CdMn4S5 (No. 166), +1.5% biaxial strain in the (0001) plane, other dimensions held by DFT-PBEsol => near-Fermi-level density of states (DOS, window half-width ≈ 0.2 eV) 0.463 states/eV per atom, spin polarization around the Fermi energy -17.22 %, maximum local spin moment 4.003 μ_B, average in-plane normal stress (+ tensile, − compressive) 2.380 GPa
delta-WN (No. 187) by DFT-r2SCAN => frequency of the lowest Γ-point optical mode (negative values denote imaginary frequencies) 471.8 1/cm
In4Se3S (No. 156) by DFT (LDA) (remark: doubtful: it includes the strain energy of another functional's geometry) => enthalpy of formation -0.54 eV/atom
BiAlSe3 (No. 161) by MACE-MPA-0 (machine-learned potential) => frequency of the lowest Γ-point optical mode (negative values denote imaginary frequencies) 39.59 1/cm
NaFeF3 (Cmcm), spins alternating (010) planes by PW91 (remark: doubtful: it includes the strain energy of another functional's geometry) => relative energy vs. the run started from ferromagnetic order -0.09 meV per Fe atom
Co3Ni4Al4 (No. 156) by MACE-MPA-0 (machine-learned potential) => GH 54.31 GPa, Young's modulus (Voigt–Reuss–Hill average) 146.4 GPa, c11 261.6 GPa, c12 141.3 GPa, c13 86.07 GPa, c33 290.3 GPa
PdSTe (P3m1) by PBE+D3(BJ) => ρ0λ along c 16.50 10⁻¹⁶ Ω m²
Cd6S2SeTe3 (No. 8) by DFT (LDA) => enthalpy of formation -0.47 eV/atom
InGaTe2 (No. 187) by DFT (LDA) => atomic volume 31.8 Å³/atom
Ba2PbTiO6 (Fm-3m) by r²SCAN+rVV10 => atomic volume 14.0 Å³/atom
TiNiGe half-Heusler by PW91 => static εr 29.1
ZrNF (No. 216) by DFT-PBE => enthalpy of formation -2.31 eV/atom
TiCoCu2 (No. 47) by MACE-MPA-0 (machine-learned potential) => frequency of the lowest Γ-point optical mode (negative values denote imaginary frequencies) 87.22 1/cm
HfNbO4 (P21212) by DFT-HSE06 => theoretical electronic band gap 0.00 eV
MoSSe (P63mc) by PBE+D3(BJ) => energy per atom referenced to the P3m1 atomic arrangement -4.948 meV per atom
Pb2TiSnO6 (Amm2) by MACE-MPA-0 (machine-learned potential) (remark: without LO-TO splitting) => highest phonon wavenumber at q = 0 (without LO–TO splitting) 668 1/cm
hexagonal delafossite ScCuO2, -2.4% biaxial strain in the (10-10) plane by rigid-ion Morse (force field) (remark: without LO-TO splitting) => highest phonon wavenumber at q = 0 (without LO–TO splitting) 826 1/cm
TiPtS2Se2 (No. 6) by GW (G0W0@PBE) => theoretical electronic band gap 0.65 eV
ThPt2Si2 (I4/mmm), -2.4% biaxial strain in the (100) plane by PET-MAD-S 1.6 (machine-learned potential) => atomic volume 17.2 Å³/atom
VNiSi4 (R-3m) by MACE-MPA-0 (machine-learned potential) => enthalpy of formation -0.24 eV/atom
Cu4SnSiO8 (No. 82) by DFT-PBEsol (remark: doubtful) => near-Fermi-level density of states (DOS, window half-width ≈ 0.4 eV) 0.682 states/eV per atom, spin polarization around the Fermi energy -38.42 %
Sr2TiRuO6 (No. 87) by DFT-PBEsol => near-Fermi-level density of states (DOS, window half-width ≈ 0.2 eV) 0.324 states/eV per atom, spin polarization around the Fermi energy -44.23 %, maximum local spin moment 1.205 μ_B
MoWC2 (No. 156) by PET-MAD-S 1.6 (machine-learned potential) => atomic volume 12.7 Å³/atom
Mn2CoNi (No. 47), at 8 GPa by rVV10 => theoretical electronic band gap 0.00 eV